Compound  System  Method  Remark  Energy relative to the wurtzite phase [meV per formula unit]
NaCl-type Al₀.₇₅Sc₀.₂₅N with beryllium substituting for 8.33% of the cations and oxygen for 8.33% of the anions  σ = 0, single SQS configuration, Al₃₂Sc₁₂Be₄N₄₄O₄  DFT (PBEsol)  the same calculation in r2SCAN+rVV10 missed its lab check  86.2
AlN with dual cation substitution by Sr (12.5%) and Hf (12.5%) in the layered-hexagonal (h-BN-type) phase, layers held planar  σ = 0, single SQS configuration, Al₃₆Sr₆Hf₆N₄₈  HSE06 on r2SCAN+rVV10 geometries  not checked against measurements  198.8
rock-salt Zn₀.₆₇Mg₀.₃₃O with 12.5% Sc substitution and 6.25% compensating cation vacancies (both per cation site)  σ = 0, single SQS configuration, Zn₂₃Mg₁₆Sc₆O₄₈  DFT-LDA  the same calculation in r2SCAN+rVV10 missed its lab check  -122.4
Cr-doped layered hexagonal GaN (8.33% of cation sites, layers held flat)  σ = 0, single SQS configuration, Ga₄₄Cr₄N₄₈  DFT-LDA  not checked against measurements  411.1
Al₀.₇₅Sc₀.₂₅N with dual cation substitution by Ca (8.33%) and Zr (8.33%) in the layered-hexagonal (h-BN-type) phase, layers held planar  σ = 0, single SQS configuration, Al₂₈Sc₁₂Zr₄Ca₄N₄₈  r2SCAN+rVV10  not checked against measurements  80.5
B1-phase AlN with Mg occupying 8.33% and Sn occupying 8.33% of cation sites  σ = 0, single SQS configuration, Al₄₀Mg₄Sn₄N₄₈  DFT (PBEsol)  the same calculation in r2SCAN+rVV10 missed its lab check  223.6
zinc blende AlN with Li on 8.33% of the cation sites and Ta on 8.33% of the cation sites  stress-free, one quasi-random Al40Li4Ta4N48 cell  HSE06 on r2SCAN+rVV10 geometries  not checked against measurements  17.4
GaN with dual cation substitution by Be (16.7%) and Ge (16.7%) in the layered-hexagonal (h-BN-type) phase, layers held planar  σ = 0, single SQS configuration, Ga₃₂Be₈Ge₈N₄₈  r2SCAN meta-GGA  not checked against measurements  470.1
AlN with dual cation substitution by Li (16.7%) and Ta (16.7%) in the layered-hexagonal (h-BN-type) phase, layers held planar  σ = 0, single SQS configuration, Al₃₂Li₈Ta₈N₄₈  DFT-LDA  not checked against measurements  9.5
B1-phase GaN with Be occupying 12.5% and Ti occupying 12.5% of cation sites  σ = 0, single SQS configuration, Ga₃₆Be₆Ti₆N₄₈  DFT (PBEsol)  the same calculation in r2SCAN+rVV10 missed its lab check  637.9
layered hexagonal AlN with its layers held flat and As on 2.08% of the anion sites  fully relaxed Al₄₈N₄₇As supercell  HSE06 on r2SCAN+rVV10 geometries  not checked against measurements  248.8
zb-GaN:Be,Sn with Be on 8.33% and Sn on 8.33% of cation sites  σ = 0, single SQS configuration, Ga₄₀Be₄Sn₄N₄₈  DFT-LDA  not checked against measurements  -7.1
zb-GaN:Ca,Nb with Ca on 33.3% and Nb on 16.7% of cation sites  σ = 0, single SQS configuration, Ga₂₄Ca₁₆Nb₈N₄₈  DFT-LDA  not checked against measurements  52.6
zinc blende AlN with Mg on 25% of the cation sites and Zr on 25% of the cation sites  stress-free, one quasi-random Al24Mg12Zr12N48 cell  HSE06 on r2SCAN+rVV10 geometries  not checked against measurements  181.0
zinc-blende-type AlN alloyed with Y at a cation fraction of 16.7%  σ = 0, single SQS configuration, Al₄₀Y₈N₄₈  DFT-LDA  not checked against measurements  43.4
B1-phase AlN with Li occupying 4.17% and Ta occupying 4.17% of cation sites  σ = 0, single SQS configuration, Al₄₄Li₂Ta₂N₄₈  r2SCAN meta-GGA  the same calculation in r2SCAN+rVV10 missed its lab check  281.6